Within ωB97X-D3(BJ), the vapor-phase conversion of RhCl(CO)2 into RhH(SiH3)Cl(CO)2 via SiH4 oxidative addition is found to have an entropy of the singlet transition state for step 2 of 2 relative to the separated reactants at 298 K and 1 bar of -147.2 J/(mol K) and a ZPE(TS) − ΣZPE(separated reactants) for step 2 of 2 on the singlet path of 6.7 kJ mol⁻¹.

the homogeneous gas reaction Al(CH3)2Cl + SiH2 → Al(SiH2Cl)(CH3)2 (bond insertion) was studied in ωB97X-D3(BJ), where its entropy of the singlet transition state for step 2 of 2 relative to the separated reactants at 298 K and 1 bar equals -164.1 J/(mol K) and its ZPE(TS) − ΣZPE(separated reactants) for step 2 of 2 on the singlet path equals 14.6 kJ mol⁻¹.

Within ωB97X-D3(BJ), the vapor-phase conversion of MoCl4 into Mo(NH2)2Cl4 via N2H4 oxidative addition (remark: spin-contaminated) is found to have an entropy of the singlet transition state for step 1 of 2 relative to the separated reactants at 298 K and 1 bar of -171.1 J/(mol K) and a ZPE(TS) − ΣZPE(separated reactants) for step 1 of 2 on the singlet path of 7.9 kJ mol⁻¹.

the ligand redistribution BCl3(g) + BH3(g) → BHCl2(g) + BH2Cl(g) was studied in ωB97X-D3(BJ), where its entropy of the singlet transition state for step 1 of 2 relative to the separated reactants at 298 K and 1 bar equals -131.5 J/(mol K) and its ZPE(TS) − ΣZPE(separated reactants) for step 1 of 2 on the singlet path equals 9.2 kJ mol⁻¹.